Simulation summary

formula & space group & case & functional & remark & result \\
\hline
MgZrNb$_{2}$O$_{8}$ & P2, no. 3 & substitutional vanadium on the Zr site, 1 in 4 & r²SCAN & - & net spin moment of the cell 1 μB; largest spin moment on one atom 0.840 μB \\
HfPtSi & Pnma, no. 62 & substitutional Mn on the Pt site (MnPt), 1 in 8 & r²SCAN & - & net spin moment of the cell 2.979 μB; largest spin moment on one atom 3.086 μB \\
B8 MgTe & - & substitutional Sn on the Te site (SnTe), 1 in 36 & HSE & doubtful: the cell isn't fully relaxed & net spin moment of the cell 2 μB; largest spin moment on one atom 0.552 μB \\
IrS$_{2}$O$_{8}$ & C2/m, no. 12 & substitutional Cl on the O site (ClO) (site 1 of 3), 1 in 24 & r2SCAN+D3(BJ)-ATM & - & net spin moment of the cell 2 μB; largest spin moment on one atom 0.472 μB \\
Bi$_{2}$Si$_{3}$O$_{9}$ & P6$_{3}$/m, no. 176 & substitutional Ru on the Bi site (RuBi), 1 in 4 & GGA-PBEsol & - & net spin moment of the cell 1 μB; largest spin moment on one atom 0.642 μB \\
Cs$_{2}$LiAlCl$_{6}$ & Fm$\bar{3}$m, no. 225 & substitutional Cd on the Al site (CdAl), 1 in 4 & r²SCAN & doubtful: the moment doesn't fit the electron count, so bands are partly filled on this k-mesh & net spin moment of the cell 0.561 μB; largest spin moment on one atom 0.039 μB \\
CaV$_{2}$O$_{5}$ & Pmmn, no. 59 & substitutional N on the O site (N$_\text{O}$) (next to 1 V), 1 in 20 & PBEsol+U & not the ground state & net spin moment of the cell 7 μB; largest spin moment on one atom 1.020 μB \\
In5Ga3P5Sb3 & P1 & Ru substituting for Ga (site 2 of 3), 1 in 6 & SCAN0 & doubtful & net spin moment of the cell 0.500 μB; largest spin moment on one atom 0.250 μB \\
CaMgVO$_{4}$F & C2/c, no. 15 & substitutional Y on the Ca site (Y$_\text{Ca}$), 1 in 4 & r2SCAN+D3(BJ) & - & net spin moment of the cell 1 μB; largest spin moment on one atom 0.737 μB \\
Pt$_{3}$Cu$_{5}$ & R$\bar{3}$m, no. 166 & substitutional Co on the Pt site (CoPt), 1 in 12 & GGA-PBEsol & doubtful & net spin moment of the cell 1.938 μB \\
K$_{2}$CdN$_{12}$ & C2/m, no. 12 & neutral N vacancy (VN) (site 5 of 6), 45-atom cell & GGA-PBEsol & - & net spin moment of the cell 1 μB; largest spin moment on one atom 0.159 μB \\
Ga$_{4}$P$_{3}$Sb & I$\bar{4}$2m, no. 121 & neutral Sb vacancy (VSb), 32-atom cell & DFT-LDA & doubtful & net spin moment of the cell 0.000 μB; largest spin moment on one atom 0.000 μB \\
AgPbBr$_{3}$ & Pm, no. 6 & neutral Pb vacancy (VPb), 35-atom cell & GGA-PBEsol & doubtful & net spin moment of the cell 0.324 μB; largest spin moment on one atom 0.030 μB \\
stannite-type Cu$_{2}$ZnGeTe$_{4}$ & - & substitutional vanadium on the Ge site, 1 in 5 & GGA-PBEsol & doubtful & net spin moment of the cell 1.099 μB \\
MnB$_{2}$SnO$_{6}$ & R$\bar{3}$, no. 148 & substitutional Si on the B site (SiB), 1 in 8 & GGA-PBEsol & - & net spin moment of the cell 19 μB; largest spin moment on one atom 4.222 μB \\
orthorhombic SrZrO$_{3}$ & Pnma, no. 62 & substitutional P on the O site (PO) (site 2 of 2), 1 in 24 & r²SCAN & - & net spin moment of the cell 1 μB; largest spin moment on one atom 0.485 μB \\
Zn$_{3}$Ta$_{2}$O$_{8}$ & C2/c, no. 15 & substitutional Bi on the Zn site (BiZn) (site 1 of 2), 1 in 6 & AM05 & - & net spin moment of the cell 0.999 μB; largest spin moment on one atom 0.307 μB \\
ZnSe & - & substitutional Ni on the Zn site (NiZn), 6.25% Ni & r²SCAN & - & net spin moment of the cell 2 μB; largest spin moment on one atom 1.314 μB \\
FrCrSe$_{2}$ & R3m, no. 160 & substitutional P on the Se site (PSe) (site 1 of 2), 1 in 14 & optPBE-vdW & - & net spin moment of the cell 20 μB; largest spin moment on one atom 3.057 μB \\
Li$_{3}$Tl$_{2}$Br$_{5}$ & C2/m, no. 12 & neutral Br vacancy (VBr) (site 3 of 3), 30-atom cell & r²SCAN & - & net spin moment of the cell 1 μB; largest spin moment on one atom 0.164 μB \\
6H-perovskite Ba$_{3}$CaRu$_{2}$O$_{9}$ & - & neutral Ca antisite on the Ba site (CaBa) (site 1 of 2), 30-atom cell & GGA-PBEsol & not the ground state; doubtful: a missing or small moment may come from starting with too little spin, or none & net spin moment of the cell 7.998 μB; largest spin moment on one atom 1.017 μB \\
Rh2O3(II)-type Al$_{2}$O$_{3}$ & - & substitutional Pd on the Al site (PdAl), 1 in 16 & r²SCAN & - & net spin moment of the cell 1 μB; largest spin moment on one atom 0.582 μB \\
ScAl5N6 & P-4m2 & neutral Sc vacancy, 48-atom cell & r²SCAN & - & net spin moment of the cell 1.001 μB; largest spin moment on one atom 0.172 μB \\
BaCdP2O7 & P-1 & neutral P vacancy (site 1 of 2), 44-atom cell & r²SCAN & - & net spin moment of the cell 1 μB; largest spin moment on one atom 0.330 μB \\